Formula; Space group; System; Theory; Theoretical VBM–CBM gap [eV]; lab value
HfPdSi; Pnma, no. 62; (010) facet, 3.9 Å film; AM05; 0.00; -
SiGe; Fm-3m, no. 225; -; r2SCAN; 0.00; Si0.5Ge0.5 (alloy, amorphous): optical gap 1.43 eV (film, hydrogenated a-Si,Ge:H, about 50 at.% Ge, magnetron sputtered, Tauc plot)